Computed values

compound & case & functional & remark & solute binding energy at the most stable site relative to a substitutional site in bulk Al3Sc, negative if bound [eV] \\
\hline
W_Al at the Σ5 (210)[001] STGB in L1₂ Al3Sc & areal solute density 1/1.12 nm⁻² & GGA-PBEsol & not checked against measurements & -0.78 \\